tetragonal SrMn2C2 in I4/mmm by r²SCAN => unscreened plasma frequency 3.41 eV, Fermi-surface rms average of vF 4.84 ×10⁵ m/s, ρ0λ product 20.7 ×10⁻¹⁶ Ω m², lowest Drude plasma frequency 1.11 eV, ωp,max 4.10 eV, ρλ product along the best axis 14.4 ×10⁻¹⁶ Ω m²